Calculated properties

Compound, Case, Functional, Remark, "Mo 3d5/2 BE (vs. EF, one-point calibration to experiment) [eV]", XPS chemical shift of Mo 3d5/2 from the substrate component [eV], "Mo 3d5/2 XPS shift due to initial-state effects, measured from the substrate's own peak [eV]", Mo 3d5/2 final-state shift vs. the substrate line [eV]
Mo(110)-(2×1) with 0.5 ML of O in threefold hollow sites, "surface Mo atom (bonded to 2 O and 10 Mo, and to C of the adsorbate; 1.1 Å below the adsorbate-free surface's top heavy atom) beside intact adsorbed (benzene)(1,3-cyclohexadiene)ruthenium, coverage 0.89 per nm²", r2SCAN ΔSCF on r2SCAN+rVV10 geometries, "its lab check passed, but had no case like this; partly dissociated, with a bond stretched by over 18%; at best metastable, as a reacted form is lower", 228.36, 0.46, 0.52, -0.06